DFT results

compound & symmetry & system & method & remark & result \\
\hline
Hf3Ti7Ga3Sb3 & P-62m & neutral antimony-on-hafnium antisite defect, 32-atom cell, from the pure elements & r²SCAN & - & formation energy 2.64 eV \\
Ag2ZnI4 & Pmn21 & cadmium on the zinc site, 1 in 4 & HSE & - & lattice constant a 9.295 Å; lattice constant b 7.792 Å; lattice constant c 7.448 Å; mean distance from the doped site to its 4 nearest neighbours 2.811 Å; change in volume per atom 1.353 % \\
Ti7CuAl6 & P2/m & neutral O interstitial, 28-atom cell & HSE & - & density of states within about 0.4 eV of the Fermi level 0.582 states/eV per atom \\
MnGa2SbO8 & Cmmm & - & r²SCAN & doubtful: the average over energy may be far from the value at the Fermi level itself, and can even change the other way & density of states within about 0.4 eV of the Fermi level 0.263 states/eV per atom \\